Compound, Symmetry, Theory, Result
BaPd2AuP, P4/nmm, r2SCAN, P 3p electron count per atom (filled states) 4.0; occupied P 3p band centre relative to E_F -3.87 eV
MgCm2IrO6, P2_1/c, r2SCAN, number of electrons in occupied 6d states per curium atom 1.2; centroid of the occupied Cm 6d PDOS (E_F = 0) -4.56 eV; number of electrons in occupied 5f states per curium atom 7.1; centroid of the occupied Cm 5f PDOS (E_F = 0) -2.02 eV; Ir 5d electron count per atom (filled states) 6.7; occupied Ir 5d band centre relative to E_F -3.57 eV
Ni2ZnSn, Fm-3m, r2SCAN, Ni 3d electron count per atom (filled states) 9.1; occupied Ni 3d band centre relative to E_F -1.96 eV; Zn 3d electron count per atom (filled states) 10; occupied Zn 3d band centre relative to E_F -7.77 eV; Sn 5s electron count per atom (filled states) 1.5; occupied Sn 5s band centre relative to E_F -8.85 eV
Sr2Ag4SnBi3, P-4m2, r²SCAN+rVV10, Ag 4d electron count per atom (filled states) 9.8; occupied Ag 4d band centre relative to E_F -4.97 eV; Sn 5s electron count per atom (filled states) 1.7; occupied Sn 5s band centre relative to E_F -6.97 eV; Sn 5p electron count per atom (filled states) 3.0; occupied Sn 5p band centre relative to E_F -2.62 eV
Rh4Cu15Au, P4/mmm, r2SCAN, Rh 4d electron count per atom (filled states) 8.6; occupied Rh 4d band centre relative to E_F -2.18 eV; Cu 3d electron count per atom (filled states) 9.8; occupied Cu 3d band centre relative to E_F -2.62 eV; Au 5d electron count per atom (filled states) 9.7; occupied Au 5d band centre relative to E_F -5.15 eV
SrRhPdSn2, P4/nmm, r2SCAN, Sn 5p electron count per atom (filled states) 2.8; occupied Sn 5p band centre relative to E_F -2.85 eV
C7H9ClN4O, P-1, r²SCAN+rVV10, C 2p electron count per atom (filled states) 2.4; barycentre of the filled part of the C 2p band referenced to the valence band edge E_v -5.49 eV; H 1s electron count per atom (filled states) 0.6; barycentre of the filled part of the H 1s band referenced to the valence band edge E_v -5.77 eV; O 2p electron count per atom (filled states) 4.7; barycentre of the filled part of the O 2p band referenced to the valence band edge E_v -2.94 eV
ScAgAu2Zn2, P-3m1, r2SCAN, Zn 3d electron count per atom (filled states) 10; occupied Zn 3d band centre relative to E_F -7.59 eV